compound & theory & remark & density of states within about 0.2 eV of the Fermi level [states/eV per atom] \\
\hline
simple cubic Sb & PW91 & doubtful & 0.472 \\